{"formula": "InP", "case": "Ru_i diffusion, path: the lowest for long-range travel, charge 0", "xc": "HSE", "remark": "a rival form or path lies close; the same calculation in r2SCAN missed its lab check", "lowest principal value of the saddle's elastic dipole less the ground state's orientation average (positive if it expands the crystal) [eV]": -2.3, "middle principal value of the saddle's elastic dipole less the ground state's orientation average (positive if it expands the crystal) [eV]": 0.4, "highest principal value of the saddle's elastic dipole less the ground state's orientation average (positive if it expands the crystal) [eV]": 4.4}
{"formula": "wurtzite AlN", "sg": "P63mc", "case": "Cl migration by the interstitial mechanism, path: the lowest for long-range travel, charge +1", "xc": "HSE", "remark": "not checked against measurements", "lowest principal value of the saddle's elastic dipole less the ground state's orientation average (positive if it expands the crystal) [eV]": -11.0, "middle principal value of the saddle's elastic dipole less the ground state's orientation average (positive if it expands the crystal) [eV]": 4.8, "highest principal value of the saddle's elastic dipole less the ground state's orientation average (positive if it expands the crystal) [eV]": 14.7}
{"formula": "monoclinic Ga2O3", "case": "Cl_i diffusion, path: the lowest for long-range travel along one line, charge +1", "xc": "r²SCAN", "remark": "a rival form or path lies close; not checked against measurements", "lowest principal value of the saddle's elastic dipole less the ground state's orientation average (positive if it expands the crystal) [eV]": -7.5, "middle principal value of the saddle's elastic dipole less the ground state's orientation average (positive if it expands the crystal) [eV]": -5.8, "highest principal value of the saddle's elastic dipole less the ground state's orientation average (positive if it expands the crystal) [eV]": 3.3}
{"formula": "rutile GeO2", "sg": "P4_2/mnm", "case": "Mn_i diffusion, path: the lowest for long-range travel along one line, charge +3", "xc": "HSE", "remark": "the supercell may bias an open shell's anisotropy; not checked against measurements", "lowest principal value of the saddle's elastic dipole less the ground state's orientation average (positive if it expands the crystal) [eV]": -1.8, "middle principal value of the saddle's elastic dipole less the ground state's orientation average (positive if it expands the crystal) [eV]": 2.7, "highest principal value of the saddle's elastic dipole less the ground state's orientation average (positive if it expands the crystal) [eV]": 2.7}
{"formula": "HfZrO4", "sg": "Pc", "case": "Si_i diffusion, an ordered alloy, path: the lowest for long-range travel along one line, charge +4", "xc": "GGA-PBEsol", "remark": "a rival form or path lies close; not checked against measurements", "lowest principal value of the saddle's elastic dipole less the ground state's orientation average (positive if it expands the crystal) [eV]": -13.1, "middle principal value of the saddle's elastic dipole less the ground state's orientation average (positive if it expands the crystal) [eV]": -4.8, "highest principal value of the saddle's elastic dipole less the ground state's orientation average (positive if it expands the crystal) [eV]": 8.1}
{"formula": "3C-SiC", "sg": "F-43m", "case": "O migration by the interstitial mechanism, path: the lowest for long-range travel, charge 0", "xc": "GGA-PBEsol", "remark": "depends on the cell's size; not checked against measurements", "lowest principal value of the saddle's elastic dipole less the ground state's orientation average (positive if it expands the crystal) [eV]": -9.2, "middle principal value of the saddle's elastic dipole less the ground state's orientation average (positive if it expands the crystal) [eV]": 3.7, "highest principal value of the saddle's elastic dipole less the ground state's orientation average (positive if it expands the crystal) [eV]": 7.6}
{"formula": "Nb", "case": "diffusion of the Cu_Nb-V_Nb complex, path: the lowest for long-range travel", "xc": "RPBE", "remark": "an unconfirmed saddle; the same calculation in PBEsol missed its lab check", "lowest principal value of the saddle's elastic dipole less the ground state's orientation average (positive if it expands the crystal) [eV]": -1.1, "middle principal value of the saddle's elastic dipole less the ground state's orientation average (positive if it expands the crystal) [eV]": 4.0, "highest principal value of the saddle's elastic dipole less the ground state's orientation average (positive if it expands the crystal) [eV]": 4.0}
{"formula": "Pt", "case": "Pt vacancy hopping, path: a nearest-neighbour hop", "xc": "GGA-PBEsol", "remark": "this method missed its lab check", "lowest principal value of the saddle's elastic dipole less the ground state's orientation average (positive if it expands the crystal) [eV]": 0.1, "middle principal value of the saddle's elastic dipole less the ground state's orientation average (positive if it expands the crystal) [eV]": 2.3, "highest principal value of the saddle's elastic dipole less the ground state's orientation average (positive if it expands the crystal) [eV]": 11.4}
{"formula": "monoclinic HfO2", "sg": "P21/c", "case": "Au migration by the interstitial mechanism, path: the lowest for long-range travel, charge +3", "xc": "HSE", "remark": "a rival form or path lies close; not checked against measurements", "lowest principal value of the saddle's elastic dipole less the ground state's orientation average (positive if it expands the crystal) [eV]": -0.1, "middle principal value of the saddle's elastic dipole less the ground state's orientation average (positive if it expands the crystal) [eV]": 13.4, "highest principal value of the saddle's elastic dipole less the ground state's orientation average (positive if it expands the crystal) [eV]": 19.1}
{"formula": "zinc-blende ZnS", "sg": "F-43m", "case": "Cl migration by the vacancy mechanism, path: the lowest for long-range travel, on S's site, paired with a vacancy of S, charge +1", "xc": "GGA-PBEsol", "remark": "a rival form or path lies close; not checked against measurements", "lowest principal value of the saddle's elastic dipole less the ground state's orientation average (positive if it expands the crystal) [eV]": 9.7, "middle principal value of the saddle's elastic dipole less the ground state's orientation average (positive if it expands the crystal) [eV]": 13.8, "highest principal value of the saddle's elastic dipole less the ground state's orientation average (positive if it expands the crystal) [eV]": 21.8}
{"formula": "diamond-cubic Ge", "sg": "Fd-3m", "case": "C migration by the interstitial mechanism, path: the lowest for long-range travel, charge 0", "xc": "r²SCAN", "remark": "this method missed its lab check", "lowest principal value of the saddle's elastic dipole less the ground state's orientation average (positive if it expands the crystal) [eV]": -3.6, "middle principal value of the saddle's elastic dipole less the ground state's orientation average (positive if it expands the crystal) [eV]": -1.5, "highest principal value of the saddle's elastic dipole less the ground state's orientation average (positive if it expands the crystal) [eV]": 9.4}
{"formula": "Cu", "case": "diffusion of the Ru_Cu-V_Cu complex, path: the lowest for long-range travel", "xc": "r²SCAN", "remark": "a rival form or path lies close; the same calculation in PBEsol missed its lab check", "lowest principal value of the saddle's elastic dipole less the ground state's orientation average (positive if it expands the crystal) [eV]": -3.5, "middle principal value of the saddle's elastic dipole less the ground state's orientation average (positive if it expands the crystal) [eV]": 0.7, "highest principal value of the saddle's elastic dipole less the ground state's orientation average (positive if it expands the crystal) [eV]": 6.3}
{"formula": "cubic ZrN", "case": "He_i diffusion, path: the lowest for long-range travel", "xc": "GGA-PBEsol", "remark": "not checked against measurements", "lowest principal value of the saddle's elastic dipole less the ground state's orientation average (positive if it expands the crystal) [eV]": -6.2, "middle principal value of the saddle's elastic dipole less the ground state's orientation average (positive if it expands the crystal) [eV]": 8.5, "highest principal value of the saddle's elastic dipole less the ground state's orientation average (positive if it expands the crystal) [eV]": 10.1}
{"formula": "m-ZrO2", "case": "Ga_i diffusion, path: the lowest for long-range travel along one line, charge +1", "xc": "GGA-PBEsol", "remark": "a rival form or path lies close; not checked against measurements", "lowest principal value of the saddle's elastic dipole less the ground state's orientation average (positive if it expands the crystal) [eV]": 1.9, "middle principal value of the saddle's elastic dipole less the ground state's orientation average (positive if it expands the crystal) [eV]": 14.4, "highest principal value of the saddle's elastic dipole less the ground state's orientation average (positive if it expands the crystal) [eV]": 17.8}
{"formula": "cubic CaF2", "case": "P_i diffusion, path: the lowest for long-range travel within one plane, charge -1", "xc": "r²SCAN", "remark": "a rival form or path lies close; not checked against measurements", "lowest principal value of the saddle's elastic dipole less the ground state's orientation average (positive if it expands the crystal) [eV]": -8.5, "middle principal value of the saddle's elastic dipole less the ground state's orientation average (positive if it expands the crystal) [eV]": -5.3, "highest principal value of the saddle's elastic dipole less the ground state's orientation average (positive if it expands the crystal) [eV]": 10.6}
{"formula": "CaF2-type CoSi2", "case": "diffusion of the Al_Co-V_Co complex, path: the lowest for long-range travel", "xc": "RPBE", "remark": "a rival form or path lies close; not checked against measurements", "lowest principal value of the saddle's elastic dipole less the ground state's orientation average (positive if it expands the crystal) [eV]": 1.9, "middle principal value of the saddle's elastic dipole less the ground state's orientation average (positive if it expands the crystal) [eV]": 5.7, "highest principal value of the saddle's elastic dipole less the ground state's orientation average (positive if it expands the crystal) [eV]": 8.6}
{"formula": "β-Si3N4", "case": "Fe_i diffusion, path: the lowest for long-range travel along one line, charge 0", "xc": "GGA-PBEsol", "remark": "the supercell may bias an open shell's anisotropy; not checked against measurements", "lowest principal value of the saddle's elastic dipole less the ground state's orientation average (positive if it expands the crystal) [eV]": -1.3, "middle principal value of the saddle's elastic dipole less the ground state's orientation average (positive if it expands the crystal) [eV]": 1.7, "highest principal value of the saddle's elastic dipole less the ground state's orientation average (positive if it expands the crystal) [eV]": 8.1}
{"formula": "hexagonal La2O3", "sg": "P-3m1", "case": "diffusion of the Ti_La-V_La complex, path: the lowest for long-range travel within one plane, charge -2", "xc": "r²SCAN", "remark": "not checked against measurements", "lowest principal value of the saddle's elastic dipole less the ground state's orientation average (positive if it expands the crystal) [eV]": 5.0, "middle principal value of the saddle's elastic dipole less the ground state's orientation average (positive if it expands the crystal) [eV]": 9.4, "highest principal value of the saddle's elastic dipole less the ground state's orientation average (positive if it expands the crystal) [eV]": 21.7}
{"formula": "Co", "sg": "Fm-3m", "case": "Co vacancy hopping, path: a nearest-neighbour hop", "xc": "GGA-PBEsol", "remark": "the same calculation in RPBE missed its lab check", "lowest principal value of the saddle's elastic dipole less the ground state's orientation average (positive if it expands the crystal) [eV]": -1.6, "middle principal value of the saddle's elastic dipole less the ground state's orientation average (positive if it expands the crystal) [eV]": 0.6, "highest principal value of the saddle's elastic dipole less the ground state's orientation average (positive if it expands the crystal) [eV]": 7.4}
{"formula": "fcc Ir", "sg": "Fm-3m", "case": "Ru migration by the vacancy mechanism, path: the lowest for long-range travel, on Ir's site, paired with a vacancy of Ir", "xc": "RPBE", "remark": "a rival form or path lies close; the same calculation in PBEsol missed its lab check", "lowest principal value of the saddle's elastic dipole less the ground state's orientation average (positive if it expands the crystal) [eV]": 1.2, "middle principal value of the saddle's elastic dipole less the ground state's orientation average (positive if it expands the crystal) [eV]": 4.8, "highest principal value of the saddle's elastic dipole less the ground state's orientation average (positive if it expands the crystal) [eV]": 18.0}
{"formula": "zinc-blende AlAs", "sg": "F-43m", "case": "Cl migration by the interstitial mechanism, path: the lowest for long-range travel, charge +1", "xc": "HSE", "remark": "not checked against measurements", "lowest principal value of the saddle's elastic dipole less the ground state's orientation average (positive if it expands the crystal) [eV]": -0.5, "middle principal value of the saddle's elastic dipole less the ground state's orientation average (positive if it expands the crystal) [eV]": 0.3, "highest principal value of the saddle's elastic dipole less the ground state's orientation average (positive if it expands the crystal) [eV]": 5.0}
{"formula": "Rh", "case": "N_i diffusion, path: the lowest for long-range travel", "xc": "r²SCAN", "remark": "the same calculation in PBEsol missed its lab check", "lowest principal value of the saddle's elastic dipole less the ground state's orientation average (positive if it expands the crystal) [eV]": -4.0, "middle principal value of the saddle's elastic dipole less the ground state's orientation average (positive if it expands the crystal) [eV]": 9.2, "highest principal value of the saddle's elastic dipole less the ground state's orientation average (positive if it expands the crystal) [eV]": 9.2}
{"formula": "wurtzite ZnO", "sg": "P63mc", "case": "Ca migration by the vacancy mechanism, path: the lowest for long-range travel within one plane, on Zn's site, paired with a vacancy of Zn, charge -2", "xc": "HSE", "remark": "a rival form or path lies close; not checked against measurements", "lowest principal value of the saddle's elastic dipole less the ground state's orientation average (positive if it expands the crystal) [eV]": -2.7, "middle principal value of the saddle's elastic dipole less the ground state's orientation average (positive if it expands the crystal) [eV]": -0.7, "highest principal value of the saddle's elastic dipole less the ground state's orientation average (positive if it expands the crystal) [eV]": 9.0}
{"formula": "Ru", "case": "O_i diffusion, path: the lowest for long-range travel along one line", "xc": "GGA-PBEsol", "remark": "this method missed its lab check", "lowest principal value of the saddle's elastic dipole less the ground state's orientation average (positive if it expands the crystal) [eV]": -21.2, "middle principal value of the saddle's elastic dipole less the ground state's orientation average (positive if it expands the crystal) [eV]": 9.8, "highest principal value of the saddle's elastic dipole less the ground state's orientation average (positive if it expands the crystal) [eV]": 9.8}
{"formula": "zinc-blende SiGe", "sg": "F-43m", "case": "K_i diffusion, an ordered alloy, path: the lowest for long-range travel, charge +1", "xc": "HSE", "remark": "a rival form or path lies close; not checked against measurements", "lowest principal value of the saddle's elastic dipole less the ground state's orientation average (positive if it expands the crystal) [eV]": -11.2, "middle principal value of the saddle's elastic dipole less the ground state's orientation average (positive if it expands the crystal) [eV]": 8.3, "highest principal value of the saddle's elastic dipole less the ground state's orientation average (positive if it expands the crystal) [eV]": 8.3}
{"formula": "TiN", "case": "diffusion of the As_N-V_N complex, path: the lowest for long-range travel", "xc": "r²SCAN", "remark": "a rival form or path lies close; not checked against measurements", "lowest principal value of the saddle's elastic dipole less the ground state's orientation average (positive if it expands the crystal) [eV]": 4.9, "middle principal value of the saddle's elastic dipole less the ground state's orientation average (positive if it expands the crystal) [eV]": 9.1, "highest principal value of the saddle's elastic dipole less the ground state's orientation average (positive if it expands the crystal) [eV]": 23.2}
{"formula": "Mo", "case": "diffusion of the Si_Mo-V_Mo complex, path: the lowest for long-range travel", "xc": "RPBE", "remark": "a rival form or path lies close; the same calculation in PBEsol missed its lab check", "lowest principal value of the saddle's elastic dipole less the ground state's orientation average (positive if it expands the crystal) [eV]": -4.2, "middle principal value of the saddle's elastic dipole less the ground state's orientation average (positive if it expands the crystal) [eV]": 0.9, "highest principal value of the saddle's elastic dipole less the ground state's orientation average (positive if it expands the crystal) [eV]": 2.8}
{"formula": "MgO", "case": "Ga_i diffusion, path: the lowest for long-range travel, charge +1", "xc": "GGA-PBEsol", "remark": "a rival form or path lies close; not checked against measurements", "lowest principal value of the saddle's elastic dipole less the ground state's orientation average (positive if it expands the crystal) [eV]": -7.9, "middle principal value of the saddle's elastic dipole less the ground state's orientation average (positive if it expands the crystal) [eV]": 3.1, "highest principal value of the saddle's elastic dipole less the ground state's orientation average (positive if it expands the crystal) [eV]": 13.1}
{"formula": "MnP-type NiSi", "sg": "Pnma", "case": "Ga migration by the vacancy mechanism, path: the lowest for long-range travel along one line, on Ni's site, paired with a vacancy of Ni", "xc": "GGA-PBEsol", "remark": "a rival form or path lies close; not checked against measurements", "lowest principal value of the saddle's elastic dipole less the ground state's orientation average (positive if it expands the crystal) [eV]": 2.1, "middle principal value of the saddle's elastic dipole less the ground state's orientation average (positive if it expands the crystal) [eV]": 8.3, "highest principal value of the saddle's elastic dipole less the ground state's orientation average (positive if it expands the crystal) [eV]": 13.4}
{"formula": "C", "sg": "Fd-3m", "case": "Si migration by the interstitial mechanism, path: the lowest for long-range travel, charge 0", "xc": "GGA-PBEsol", "remark": "a change of spin could lower the barrier; the same calculation in r2SCAN missed its lab check", "lowest principal value of the saddle's elastic dipole less the ground state's orientation average (positive if it expands the crystal) [eV]": -39.5, "middle principal value of the saddle's elastic dipole less the ground state's orientation average (positive if it expands the crystal) [eV]": 3.8, "highest principal value of the saddle's elastic dipole less the ground state's orientation average (positive if it expands the crystal) [eV]": 23.6}
{"formula": "Al", "sg": "Fm-3m", "case": "N migration by the interstitial mechanism, path: the lowest for long-range travel", "xc": "r²SCAN", "remark": "the same calculation in PBEsol missed its lab check", "lowest principal value of the saddle's elastic dipole less the ground state's orientation average (positive if it expands the crystal) [eV]": -4.3, "middle principal value of the saddle's elastic dipole less the ground state's orientation average (positive if it expands the crystal) [eV]": 0.9, "highest principal value of the saddle's elastic dipole less the ground state's orientation average (positive if it expands the crystal) [eV]": 1.5}
{"formula": "C54 TiSi2", "case": "diffusion of the Sn_Ti-V_Ti complex, path: the lowest for long-range travel along one line", "xc": "r²SCAN", "remark": "a rival form or path lies close; not checked against measurements", "lowest principal value of the saddle's elastic dipole less the ground state's orientation average (positive if it expands the crystal) [eV]": 0.6, "middle principal value of the saddle's elastic dipole less the ground state's orientation average (positive if it expands the crystal) [eV]": 8.6, "highest principal value of the saddle's elastic dipole less the ground state's orientation average (positive if it expands the crystal) [eV]": 16.5}